Crystal	Space group	Method	Remark	Highest zone-center phonon frequency [cm⁻¹]
Ni-Cu-Al compound NiCuAl3	R3m, rhombohedral	SevenNet-0 (machine-learned potential)	without LO-TO splitting	372